Computed values

Within r2SCAN, an O atom (bonded to 2 In and 1 Ga; to 2 In and 2 Ga without the defect; 3.84 Å from the defect) at interstitial H (charge -1; as H on metal; nearest metals Zn at 1.6 Å, Zn at 1.7 Å, Ga at 3.0 Å, In at 3.1 Å and Zn at 3.1 Å) in InGaZnO4 (amorphous, low density, 5.24 g/cm³) (remark: such values missed their lab check; a learned potential made the glass; usually not the lowest form at this charge; includes a lasting rearrangement of the glass) is found to have a ¹⁷O quadrupole coupling constant (C_Q) of -2.65 MHz and a quadrupolar asymmetry of 0.63.